- Sr2PtSO6 (C2/m): DFT (PBEsol) Hill shear modulus 34.73 GPa, VRH Young's modulus 89.41 GPa, polycrystalline Poisson's ratio ν (Hill average) 0.287, longitudinal acoustic velocity (polycrystalline average) 4.433 km s⁻¹, transverse elastic wave velocity in the polycrystal 2.422 km s⁻¹
- Ru2CoNiSi8 (P4mm): PET-OMat-S (machine-learned potential) Hill shear modulus 44.17 GPa, VRH Young's modulus 121.0 GPa, elastic modulus C11 186.0 GPa, elastic modulus C12 123.0 GPa, elastic modulus C13 144.3 GPa, elastic modulus C33 211.1 GPa
- hcp Cu (P63/mmc): EAM (force field) Hill shear modulus 42.55 GPa, VRH Young's modulus 115.1 GPa, polycrystalline Poisson's ratio ν (Hill average) 0.352, longitudinal acoustic velocity (polycrystalline average) 4.587 km s⁻¹, transverse elastic wave velocity in the polycrystal 2.191 km s⁻¹, elastic Debye temperature θD 321.3 K; vs expt.: Cu (Fm-3m): shear modulus 46 GPa (298 K, annealed), Young's modulus 124 GPa (bulk), longitudinal speed of sound 4700 m/s (typical value), Debye temperature 340 K (approximate); Cu (fcc, Fm-3m): Poisson's ratio 0.35 (293 K); Cu (phase not stated): transverse speed of sound 2325 m/s, or 2.325 km/s (annealed, shear waves)
- MnFe4Pt2Co3 (Pm): PET-OMat-S (machine-learned potential) Hill shear modulus 67.50 GPa, VRH Young's modulus 180.7 GPa, polycrystalline Poisson's ratio ν (Hill average) 0.338, longitudinal acoustic velocity (polycrystalline average) 4.993 km s⁻¹, transverse elastic wave velocity in the polycrystal 2.468 km s⁻¹, elastic Debye temperature θD 353.8 K
- GeSSe (P3m1): PET-MAD-S 1.6+D3(BJ) (machine-learned potential) Hill shear modulus 19.74 GPa, VRH Young's modulus 50.84 GPa, elastic modulus C11 128.6 GPa, elastic modulus C12 56.28 GPa, elastic modulus C13 12.01 GPa, elastic modulus C33 34.43 GPa
- ordered HgS0.875Se0.125 (P3m1): Stillinger-Weber (force field) Hill shear modulus 23.43 GPa, VRH Young's modulus 62.87 GPa, elastic modulus C11 99.32 GPa, elastic modulus C12 52.18 GPa, elastic modulus C13 47.18 GPa, elastic modulus C33 103.9 GPa
- VHf2NbO8 (Cmm2): PET-OMat-S (machine-learned potential) Hill shear modulus 83.08 GPa, VRH Young's modulus 219.1 GPa, polycrystalline Poisson's ratio ν (Hill average) 0.319, longitudinal acoustic velocity (polycrystalline average) 6.616 km s⁻¹, transverse elastic wave velocity in the polycrystal 3.413 km s⁻¹, elastic Debye temperature θD 494.2 K
- ordered Sc0.75Ga0.25N (P4/mmm): PBE+D3(BJ)-ATM Hill shear modulus 149.2 GPa, VRH Young's modulus 360.5 GPa, elastic modulus C11 418.1 GPa, elastic modulus C12 72.37 GPa, elastic modulus C13 124.2 GPa
- h-boron nitride (P6_3/mmc), initial space group P63/mmc: vdW-DF-C09 Hill shear modulus 105.5 GPa, VRH Young's modulus 260.5 GPa, energy difference ΔE with respect to the P-6m2 phase 2.66 meV per atom; vs expt.: Young's modulus 33.73 GPa (α, ceramic, 298 K, hot-pressed, perpendicular to pressing direction); BN (cubic, F-43m): shear modulus 405 GPa (polycrystal, 298 K)
- B2 AuMg (Pm-3m): PET-OMat-S (machine-learned potential) Hill shear modulus 32.49 GPa, VRH Young's modulus 85.94 GPa, elastic modulus C11 104.8 GPa, elastic modulus C12 68.63 GPa, elastic modulus C44 48.05 GPa, polycrystalline Poisson's ratio ν (Hill average) 0.323
- ordered AlAs0.25P0.75 (P-43m): DFT-LDA Hill shear modulus 45.92 GPa, VRH Young's modulus 116.9 GPa, elastic modulus C11 127.3 GPa, elastic modulus C12 65.09 GPa, elastic modulus C44 59.63 GPa
- AuCuIn2 (P-3m1): PET-OMat-S (machine-learned potential) Hill shear modulus 13.94 GPa, VRH Young's modulus 39.16 GPa, elastic modulus C11 76.41 GPa, elastic modulus C12 67.20 GPa, elastic modulus C13 50.55 GPa, elastic modulus C33 131.1 GPa
- VW2CN2 (P3m1): PET-MAD-S 1.6 (machine-learned potential) Hill shear modulus 181.7 GPa, VRH Young's modulus 454.5 GPa, elastic modulus C11 528.6 GPa, elastic modulus C12 180.6 GPa, elastic modulus C13 157.3 GPa, elastic modulus C33 704.7 GPa
- SnTa4C3Ge2 (P3m1): PET-MAD-S 1.6 (machine-learned potential) (remark: doubtful: it relaxed to a cell whose proportions differ from the given one's by over 8%) Hill shear modulus 26.92 GPa, VRH Young's modulus 75.83 GPa, elastic modulus C11 162.2 GPa, elastic modulus C12 98.68 GPa, elastic modulus C13 140.0 GPa, elastic modulus C33 239.3 GPa
- B2NP (P3m1): DFT (PBEsol) Hill shear modulus 191.0 GPa, VRH Young's modulus 446.0 GPa, elastic modulus C11 462.6 GPa, elastic modulus C12 92.87 GPa, elastic modulus C13 63.87 GPa, elastic modulus C33 666.0 GPa
- NaMgSb (P4/nmm): PET-MAD-S 1.6 (machine-learned potential) Hill shear modulus 22.85 GPa, VRH Young's modulus 54.30 GPa, elastic modulus C11 65.67 GPa, elastic modulus C12 2.94 GPa, elastic modulus C13 15.53 GPa, elastic modulus C33 62.31 GPa